First-principles data

- LaYTe2 (R3m): r2SCAN+rVV10 states at Fermi level with spin-orbit coupling 0.37 per eV per atom
- Ag3Te2Se (Immm): r2SCAN meta-GGA states at Fermi level with spin-orbit coupling 0.54 per eV per atom
- MnAu3 (Pmmn): r2SCAN meta-GGA states at Fermi level with spin-orbit coupling 0.37 per eV per atom
- Ti6MnIr5 (Cmmm): r2SCAN meta-GGA states at Fermi level with spin-orbit coupling 0.73 per eV per atom, cohesive energy with spin-orbit coupling 6.07 eV/atom